Computed values

crystal & symmetry & system & functional & remark & energy of substitution [eV] \\
\hline
Au$_7$Ag$_2$ & #162 & substitutional Zn on the Au site (next to 6 Ag and 6 Au), substitution level 1/21 & r²SCAN+SOC & doubtful: it includes the strain energy of another functional's geometry & -0.06 \\
hexagonal Mn3Sn & P63/mmc & In substituting for Sn, 1 in 6 & BEEF-vdW & doubtful: it includes the strain energy of another functional's geometry & 0.16 \\
YFe$_2$GeP & #107 & substitutional As on the P site, substitution level 1/5 & r²SCAN+SOC & - & 1.01 \\
Ca2MnI6 & - & Te substituting for I in a sheet, 1 in 24 & r²SCAN+rVV10 & doubtful: it includes the strain energy of another functional's geometry & 2.25 \\
In$_4$BiTe$_2$ & #141 & substitutional P on the Te site, substitution level 1/8 & r²SCAN+D3(BJ)-ATM & - & 0.68 \\
HfTi$_3$Nb$_2$N$_6$ & #123 & substitutional Na on the Hf site, substitution level 1/4 & MACE-MPA-0 (machine-learned potential) & - & 2.24 \\
TiTaIr$_2$ & #123 & substitutional Mo on the Ta site, substitution level 1/8 & vdW-DF-C09 & doubtful: it includes the strain energy of another functional's geometry & 0.73 \\
TaVN & #156 & substitutional Mo on the Ta site, substitution level 1/9 & DFT (r2SCAN) & - & 0.96 \\